First-principles data

When K2Ni2(SO4)3 [P213] is calculated with HSE06, the calculated Eg (direct) is 5.54 eV. We ran r2SCAN on Rb3Ta(O2)4 [I-42m] and found that its electron occupation of the 4p subshell per rubidium atom is 6.0, its occupied Rb 4p band centre relative to the VBM is -9.54 eV, its electron occupation of the 5d subshell per tantalum atom is 2.2, its occupied Ta 5d band centre relative to the VBM is -3.72 eV, its electron occupation of the 2p subshell per oxygen atom is 4.5 and its occupied O 2p band centre relative to the VBM is -3.27 eV. We ran r2SCAN on Hg2PuF4 [C2/m] and found that its shortest Pu–F distance is 2.10 Å and its nearest-neighbour Hg–Hg distance is 3.17 Å. We ran r2SCAN+U on In3UCl7 [Cm] and found that its electron m* at 5° relative to the a axis is 2.7 m_0, its me* at 5° from the ab-plane normal is 15 m_0 and its electron effective mass me* along the b direction is 22 m_0.